Calculated properties

formula; theory; remark; thermodynamic threshold (T = 0 K) [eV]
dissociative (e,2e) ionization of gas-phase RuH₂(CO) to CO⁺ and neutral RuH₂; CCSD(T)//ωB97X-D3(BJ); not checked against measurements; 16.51
the gas-phase dissociative electron attachment e⁻ + GaH3(NHMe2) → GaH2(NHMe2) + H⁻; CCSD(T)//ωB97X-D3(BJ); not checked against measurements; 2.86
polar dissociation of an isolated AlF₃(CO) molecule to AlF₂(CO)⁺ and F⁻ by electron impact; B2GP-PLYP-D3(BJ)//ωB97X-D3(BJ); not checked against measurements; 10.84
gas-phase dissociative electron attachment e⁻ + In(tBu)3 → In(tBu)2⁻ + tBu; ωB97M-V//ωB97X-D3(BJ); not checked against measurements; 0.69